DFT results

hydroxyl-covered (0001) face of alpha-Al<sub>2</sub>O<sub>3</sub> with 15.3 bridged OH groups/nm², band of the O-H stretch of OH bonded to two Al (the higher in wavenumber of 2 such; 2 modes per cell) at the reacting site before the step O-H* + Hf(OMe)4 → O-Hf(OMe)3* + MeOH, cell covering 1.4 square nanometres by GGA-PBEsol -> average length of the stretching bonds 0.968 Å
otherwise H-covered Si(110), band of the Si-N stretch of NH2 bonded to Si (mixed with the motion of the slab's own bonds; one mode per cell) at the reacting site after the step NH3(g) → NH2* + H* (at two bonded surface atoms (bare Si and bare Si)), 1.3 nm² cell by GGA-PBEsol (remark: the product may have lower forms) -> average length of the stretching bonds 1.738 Å
H-passivated Si<sub>0.5</sub>Ge<sub>0.5</sub>(100)-2×1 surface with one H atom per dimer atom, band of the Si-H stretch of SiH bonded to Ge and two Si (mixed with the Si-H stretch of SiH bonded to two Ge and Si; one mode per cell), cell covering 1.2 square nanometres by rev-vdW-DF2 (remark: one random arrangement of the alloy) -> average length of the stretching bonds 1.506 Å
germanium (100)-(2×1) surface with one OH group and one hydrogen atom per dimer and the groups lined up on one side of the row, band of the symmetric C-H stretch of CH3 bonded to Si (3 modes per cell) at the reacting site after the step O-H* + SiMe3(NMe2) → O-SiMe3* + HNMe2, cell covering 1.3 square nanometres by GGA-PBEsol (remark: the product may have lower forms) -> average length of the stretching bonds 1.104 Å
(0001) surface of β-Si<sub>3</sub>N<sub>4</sub> bearing 6.0 NH<sub>2</sub> and 6.0 NH per square nanometer, band of the C-H stretch of CH3 bonded to N (the 2nd highest in wavenumber of 3 such; one mode per cell) at the reacting site after the step N-H* + HfCp(NMe2)3 → N-Hf(C5H5)(NMe2)2* + HNMe2, cell covering 1.5 square nanometres by rev-vdW-DF2 (remark: the product may have lower forms) -> average length of the stretching bonds 1.100 Å
AlN(10-10) fully covered with Al–NH<sub>2</sub> and N–H groups (one adsorbate per top-layer Al or N), band of the free N-H stretch of hydrogen-bonded NH2 bonded to Al (one mode per cell) at the reacting site after the step N-H* + HfCl4 → N-HfCl3* + HCl, cell covering 0.9 square nanometres by r2SCAN+rVV10 (remark: the product may have lower forms) -> average length of the stretching bonds 1.010 Å
bare Mo(110), band of the symmetric C-H stretch of CH3 bonded to C (one mode per cell) at the reacting site after the step EtSH → SEt* + H* (EtSH dissociates at a bond to H), 1.1 nm² cell by rev-vdW-DF2 (remark: the product may have lower forms) -> average length of the stretching bonds 1.102 Å
amorphous SiO<sub>2</sub> surface with 4.1 OH groups per nm², band of the Si-H stretch of SiH bonded to two Cl and O (one mode per cell) at the reacting site after the step O-H* + SiHCl3 → O-SiHCl2* + HCl, cell covering 1.5 square nanometres by GGA-PBEsol (remark: one small patch, and a learned potential made the glass; the product may have lower forms) -> average length of the stretching bonds 1.478 Å